DFT results

surface reaction NH* → H* + N* on the Si-terminated MnP-type RhSi(011) surface (axes b < a < c)
functional: harmonic transition-state theory on RPBE//rev-vdW-DF2
log10(k_1/s⁻¹), forward step, T = 200 °C: -3.9
log10(k_1/s⁻¹), forward step, T = 300 °C: -0.9
log10(k_1/s⁻¹), forward step, T = 400 °C: 1.2
log10 of the site-normalized backward rate constant in s⁻¹ at unit coverages, 300 °C: 3.2

SiClOH(a) → OH(a) + SiCl(a) at the Si-terminated WSi2(112) surface, tetragonal polymorph
functional: harmonic transition-state theory on RPBE//rev-vdW-DF2
log10(k_1/s⁻¹), forward step, T = 200 °C: 7.9
log10(k_1/s⁻¹), forward step, T = 300 °C: 8.7
log10(k_1/s⁻¹), forward step, T = 400 °C: 9.3

dissociation of adsorbed BC into adsorbed B and C on the Si-terminated (111) surface of CoSi2
functional: harmonic transition-state theory on rev-vdW-DF2
remark: this method missed its lab check on barriers
log10(k_1/s⁻¹), forward step, T = 200 °C: -5.2
log10(k_1/s⁻¹), forward step, T = 300 °C: -2.0
log10(k_1/s⁻¹), forward step, T = 400 °C: 0.2

step from cyclo[C(C(CH3)2)CHCHC(CH2)CHCH]* and O* (initial state) to cyclo[C(C(CH2)(CH3))CHCHC(CH2)CHCH]* and OH* (final state) on the Ru(0001) facet
functional: harmonic transition-state theory on optB88-vdW//rev-vdW-DF2
remark: the same calculation in rev-vdW-DF2 missed its lab check on barriers; the barrier may be too low, as DFT didn't follow the whole path
lg(k_f/s⁻¹) at 200 °C, site-normalised, unit coverages: -0.1
lg(k_f/s⁻¹) at 300 °C, site-normalised, unit coverages: 2.2
lg(k_f/s⁻¹) at 400 °C, site-normalised, unit coverages: 3.8
log10 of the site-normalized backward rate constant in s⁻¹ at unit coverages, 300 °C: 4.6

reaction Ir(cod)(Cp)* + O* → Ir(cyclo[CCHCHCHCH])(cod)* + OH* on Ir(211), cod: 1,5-cyclooctadiene
functional: harmonic transition-state theory on rev-vdW-DF2
remark: this method missed its lab check on barriers
lg(k_f/s⁻¹) at 200 °C, site-normalised, unit coverages: 0.8
lg(k_f/s⁻¹) at 300 °C, site-normalised, unit coverages: 2.9
lg(k_f/s⁻¹) at 400 °C, site-normalised, unit coverages: 4.4
log10 of the site-normalized backward rate constant in s⁻¹ at unit coverages, 300 °C: -23.5

reaction Sc(CH3NC(CH3)NCH2)(Me-amd)* → Sc(Me-amd)* + CH3NC(CH3)NCH2* on Al/Sc-terminated Al3Sc(111), Me-amd: N,N'-dimethylacetamidinate
functional: harmonic transition-state theory on RPBE//rev-vdW-DF2
log10(k_1/s⁻¹), forward step, T = 200 °C: -3.9
log10(k_1/s⁻¹), forward step, T = 300 °C: -1.4
log10(k_1/s⁻¹), forward step, T = 400 °C: 0.4
log10 of the site-normalized backward rate constant in s⁻¹ at unit coverages, 300 °C: 3.7

reaction CH3NC* + O* → CH2NC* + OH* on the Cu(111) surface
functional: harmonic transition-state theory on RPBE//rev-vdW-DF2
lg(k_f/s⁻¹) at 200 °C, site-normalised, unit coverages: 5.7
lg(k_f/s⁻¹) at 300 °C, site-normalised, unit coverages: 6.8
lg(k_f/s⁻¹) at 400 °C, site-normalised, unit coverages: 7.5
log10 of the site-normalized backward rate constant in s⁻¹ at unit coverages, 300 °C: 9.0

CoH(PF3)2* → CoH(PF3)* + PF3* on Co/Si-terminated CoSi(100)
functional: harmonic transition-state theory on r2SCAN+rVV10//rev-vdW-DF2
remark: the same calculation in rev-vdW-DF2 missed its lab check on barriers; the slab's lower magnetic state isn't used
log10(k_1/s⁻¹), forward step, T = 200 °C: 2.7
log10(k_1/s⁻¹), forward step, T = 300 °C: 4.4
log10(k_1/s⁻¹), forward step, T = 400 °C: 5.7
log10 of the site-normalized backward rate constant in s⁻¹ at unit coverages, 300 °C: 1.8

surface reaction CH3CC_ads → CH2CC_ads + H_ads on single-crystal Mo(111)
functional: harmonic transition-state theory on r2SCAN+rVV10//rev-vdW-DF2
remark: the same calculation in rev-vdW-DF2 missed its lab check on barriers
log10(k_1/s⁻¹), forward step, T = 200 °C: 9.2
log10(k_1/s⁻¹), forward step, T = 300 °C: 9.8
log10(k_1/s⁻¹), forward step, T = 400 °C: 10.2
log10 of the site-normalized backward rate constant in s⁻¹ at unit coverages, 300 °C: 5.2

reaction ScCl* → Sc* + Cl* on Sc/Si-terminated ScSi(010) (axes c < a < b)
functional: harmonic transition-state theory on optB88-vdW//rev-vdW-DF2
remark: the same calculation in rev-vdW-DF2 missed its lab check on barriers; the program warned about an electronic state
log10(k_1/s⁻¹), forward step, T = 200 °C: 4.8
log10(k_1/s⁻¹), forward step, T = 300 °C: 6.2
log10(k_1/s⁻¹), forward step, T = 400 °C: 7.2
log10 of the site-normalized backward rate constant in s⁻¹ at unit coverages, 300 °C: 11.2

Ti(CH3)Cl2* ⟶ Ti(CH3)Cl* + Cl* at the Al-terminated (110) facet of γ-phase TiAl
functional: harmonic transition-state theory on optB88-vdW//rev-vdW-DF2
remark: the same calculation in rev-vdW-DF2 missed its lab check on barriers; no saddle was found on the path
log10(k_1/s⁻¹), forward step, T = 200 °C: 9.7
log10(k_1/s⁻¹), forward step, T = 300 °C: 10.4
log10(k_1/s⁻¹), forward step, T = 400 °C: 11.0
log10 of the site-normalized backward rate constant in s⁻¹ at unit coverages, 300 °C: 13.1

reaction Rh(EtCp)* → Rh(cyclo[C(CHCH3)CHCHCHCH])* + H* on Rh(111) precovered with 4.0 N per nm², supercell area of 1.01 nm²
functional: harmonic transition-state theory on rev-vdW-DF2
remark: this method missed its lab check on clean surfaces' barriers
log10(k_1/s⁻¹), forward step, T = 200 °C: 3.1
log10(k_1/s⁻¹), forward step, T = 300 °C: 4.7
log10(k_1/s⁻¹), forward step, T = 400 °C: 5.9
log10 of the site-normalized backward rate constant in s⁻¹ at unit coverages, 300 °C: 7.8

reaction Al(CH3CH(CH2)CH3)(N(CH3)2)* → Al(CH3CH(CH2)CH3)* + N(CH3)2* on Al-terminated Al3Ti(110)
functional: harmonic transition-state theory on RPBE//rev-vdW-DF2
log10(k_1/s⁻¹), forward step, T = 200 °C: 4.8
log10(k_1/s⁻¹), forward step, T = 300 °C: 6.3
log10(k_1/s⁻¹), forward step, T = 400 °C: 7.3
log10 of the site-normalized backward rate constant in s⁻¹ at unit coverages, 300 °C: 7.5

surface reaction SiO(ads) → O(ads) + Si(ads) on Si-terminated C54-phase TiSi2(111)
functional: harmonic transition-state theory on RPBE//rev-vdW-DF2
log10(k_1/s⁻¹), forward step, T = 200 °C: 8.8
log10(k_1/s⁻¹), forward step, T = 300 °C: 9.5
log10(k_1/s⁻¹), forward step, T = 400 °C: 10.1
log10 of the fraction of gas-phase collisions with the surface that lead to reaction at 300 °C: 0.0

*Mo(NH3)Br2 → *Mo(HBr)(NH2)Br on β-Mo2N(001) (Mo/N termination)
functional: harmonic transition-state theory on RPBE//rev-vdW-DF2
log10(k_1/s⁻¹), forward step, T = 200 °C: -5.1
log10(k_1/s⁻¹), forward step, T = 300 °C: -2.0
log10(k_1/s⁻¹), forward step, T = 400 °C: 0.2
log10(k_rev/s⁻¹) at 300 °C: 9.2

formation of AlCl* and CH3CH(CH2)CH3* from Al(CH3CH(CH2)CH3)Cl* on the Al3Ta(110) surface terminated by aluminum
functional: harmonic transition-state theory on optB88-vdW//rev-vdW-DF2
remark: the same calculation in rev-vdW-DF2 missed its lab check on barriers; no saddle, and the path may rise further
log10(k_1/s⁻¹), forward step, T = 200 °C: 5.9
log10(k_1/s⁻¹), forward step, T = 300 °C: 7.0
log10(k_1/s⁻¹), forward step, T = 400 °C: 7.8
log10 of the site-normalized backward rate constant in s⁻¹ at unit coverages, 300 °C: 12.4

MoBr* + H* → Mo* + HBr* on an Si-terminated tetragonal-phase MoSi2(112) slab
functional: harmonic transition-state theory on rev-vdW-DF2
remark: this method missed its lab check on barriers
lg(k_f/s⁻¹) at 200 °C, site-normalised, unit coverages: -13.9
lg(k_f/s⁻¹) at 300 °C, site-normalised, unit coverages: -9.2
lg(k_f/s⁻¹) at 400 °C, site-normalised, unit coverages: -5.9
log10 of the site-normalized backward rate constant in s⁻¹ at unit coverages, 300 °C: 11.3

reaction Ni(tmeda)Cl2* → Ni(CH3N(CH2)CH2CH2N(CH3)CH3)Cl2* + H* on Al/Ni-terminated NiAl(110), tmeda: tetramethylethylenediamine
functional: harmonic transition-state theory on r2SCAN+rVV10//rev-vdW-DF2
remark: the same calculation in rev-vdW-DF2 missed its lab check on barriers; may be bound too weakly, as this method favours another spin; the barrier may be too low, as DFT didn't follow the whole path
log10(k_1/s⁻¹), forward step, T = 200 °C: 0.3
log10(k_1/s⁻¹), forward step, T = 300 °C: 2.4
log10(k_1/s⁻¹), forward step, T = 400 °C: 4.0
log10 of the site-normalized backward rate constant in s⁻¹ at unit coverages, 300 °C: 0.8
log10 of the fraction of gas-phase collisions with the surface that lead to reaction at 300 °C: -2.0

the reaction Ta(N(CH3)2)(NH)* → Ta(HN(CH3)2)N* on N-terminated ε-TaN(10-11)
functional: harmonic transition-state theory on optB88-vdW//rev-vdW-DF2
remark: the same calculation in rev-vdW-DF2 missed its lab check on barriers
log10(k_1/s⁻¹), forward step, T = 200 °C: -3.9
log10(k_1/s⁻¹), forward step, T = 300 °C: -0.8
log10(k_1/s⁻¹), forward step, T = 400 °C: 1.5
log10(k_rev/s⁻¹) at 300 °C: 2.8

SiCl3OH* dissociation to SiCl3* + OH* on Mo5Si3(110)-Si
functional: harmonic transition-state theory on RPBE//rev-vdW-DF2
remark: the saddle is mainly another motion than the bond's breaking; the reactant is unbound in this method, so this means little
log10(k_1/s⁻¹), forward step, T = 200 °C: 2.6
log10(k_1/s⁻¹), forward step, T = 300 °C: 4.2
log10(k_1/s⁻¹), forward step, T = 400 °C: 5.3

elementary step SiF3CH3* + * → SiF2CH3* + F* on TaSi2(10-12) with Si termination
functional: harmonic transition-state theory on optB88-vdW//rev-vdW-DF2
remark: the same calculation in rev-vdW-DF2 missed its lab check on barriers
log10(k_1/s⁻¹), forward step, T = 200 °C: 2.7
log10(k_1/s⁻¹), forward step, T = 300 °C: 4.3
log10(k_1/s⁻¹), forward step, T = 400 °C: 5.4
log10 of the site-normalized backward rate constant in s⁻¹ at unit coverages, 300 °C: 5.1
log10 of the fraction of gas-phase collisions with the surface that lead to reaction at 300 °C: -7.9

the reaction CH2NH* → CH2* + NH* on Al/Co-terminated CoAl(110)
functional: harmonic transition-state theory on r2SCAN+rVV10//rev-vdW-DF2
remark: the same calculation in rev-vdW-DF2 missed its lab check on barriers; the slab's lower magnetic state isn't used
log10(k_1/s⁻¹), forward step, T = 200 °C: 1.8
log10(k_1/s⁻¹), forward step, T = 300 °C: 3.8
log10(k_1/s⁻¹), forward step, T = 400 °C: 5.3
log10 of the site-normalized backward rate constant in s⁻¹ at unit coverages, 300 °C: 0.7
log10 of the fraction of gas-phase collisions with the surface that lead to reaction at 300 °C: 0.0

RuO(OH)* → RuO2* + H* on Ru/Si-terminated RuSi(110) with the CsCl structure
functional: harmonic transition-state theory on r2SCAN+rVV10//rev-vdW-DF2
remark: the same calculation in rev-vdW-DF2 missed its lab check on barriers
log10(k_1/s⁻¹), forward step, T = 200 °C: 0.2
log10(k_1/s⁻¹), forward step, T = 300 °C: 2.4
log10(k_1/s⁻¹), forward step, T = 400 °C: 4.0

BO_ads → B_ads + O_ads on NiSi(111), Ni/Si-terminated
functional: harmonic transition-state theory on rev-vdW-DF2
remark: this method missed its lab check on barriers; the barrier may be too low, as DFT didn't follow the whole path
log10(k_1/s⁻¹), forward step, T = 200 °C: -1.1
log10(k_1/s⁻¹), forward step, T = 300 °C: 1.4
log10(k_1/s⁻¹), forward step, T = 400 °C: 3.2
log10 of the site-normalized backward rate constant in s⁻¹ at unit coverages, 300 °C: 1.5

the reaction RuO* → Ru* + O* on Al-terminated RuAl(100)
functional: harmonic transition-state theory on rev-vdW-DF2
remark: this method missed its lab check on barriers; the program warned about an electronic state
log10(k_1/s⁻¹), forward step, T = 200 °C: 7.6
log10(k_1/s⁻¹), forward step, T = 300 °C: 8.6
log10(k_1/s⁻¹), forward step, T = 400 °C: 9.3
log10 of the site-normalized backward rate constant in s⁻¹ at unit coverages, 300 °C: 4.4

elementary step SiF2I* + * → SiFI* + F* on NbSi2(10-12) with Si termination
functional: harmonic transition-state theory on rev-vdW-DF2
remark: this method missed its lab check on barriers
log10(k_1/s⁻¹), forward step, T = 200 °C: 6.6
log10(k_1/s⁻¹), forward step, T = 300 °C: 7.7
log10(k_1/s⁻¹), forward step, T = 400 °C: 8.4
log10 of the site-normalized backward rate constant in s⁻¹ at unit coverages, 300 °C: 10.6

the reaction OH* → H* + O* on Ni-terminated δ-Ni2Si(100) (axes b < a < c)
functional: harmonic transition-state theory on rev-vdW-DF2
remark: this method missed its lab check on barriers
log10(k_1/s⁻¹), forward step, T = 200 °C: 2.2
log10(k_1/s⁻¹), forward step, T = 300 °C: 4.1
log10(k_1/s⁻¹), forward step, T = 400 °C: 5.5
log10 of the site-normalized backward rate constant in s⁻¹ at unit coverages, 300 °C: 4.2